Simulation summary

amorphous In-Ga oxide (In:Ga = 1:5), Ga atom (bonded to 4 O; 3.34 Å from the defect) at an O vacancy (charge 0; the missing O was bonded to 1 In and 2 Ga; nearest metals Ga at 1.3 Å, Ga at 1.4 Å, In at 2.6 Å, Ga at 3.3 Å and In at 3.7 Å) by LAK on r2SCAN geometries (remark: such values missed their lab check; a learned potential made the glass) -> ⁷¹Ga quadrupolar coupling constant C_Q -17.2 MHz